Calculated properties

ordered Ba<sub>0.75</sub>Sr<sub>0.25</sub>S (Cmmm, orthorhombic), free holes
functional: r2SCAN + spin-orbit coupling
thermoelectric power (TEP) at 300 K with doping of 1e+18 per cubic centimetre: 600 μV/K
thermoelectric power (TEP) at 300 K with doping of 1e+19 per cubic centimetre: 404 μV/K
thermoelectric power (TEP) at 300 K with doping of 1e+20 per cubic centimetre: 226 μV/K
thermoelectric power (TEP) at 300 K with doping of 1e+21 per cubic centimetre: 107 μV/K

Ba<sub>2</sub>S<sub>3</sub> (I4<sub>1</sub>md, tetragonal)
functional: r2SCAN and r2SCAN+rVV10
high-frequency relative permittivity: 4.90
ionic dielectric constant: 7.92
refractive index (RI): 2.21
Δn: 0.058
sub-gap reflectivity R: 0.142
electronic polarizability: 19.2 Å³ per formula unit

OZn (P3m1, trigonal)
functional: DFT-r2SCAN
remark: signs depend on the cell's orientation
piezoelectric charge coefficient d15: -13.7 pC/N
piezoelectric charge coefficient d22: 0.0 pC/N
piezoelectric charge coefficient d31: -5.0 pC/N
piezoelectric charge coefficient d33: 10.0 pC/N

Ca[B(OH)<sub>4</sub>]<sub>2</sub>·2H<sub>2</sub>O (P2/c, monoclinic), conduction electrons
functional: HSE06 + spin-orbit coupling
thermoelectric power (TEP) at 300 K with doping of 1e+18 per cubic centimetre: -416 μV/K
thermoelectric power (TEP) at 300 K with doping of 1e+19 per cubic centimetre: -224 μV/K
thermoelectric power (TEP) at 300 K with doping of 1e+20 per cubic centimetre: -74 μV/K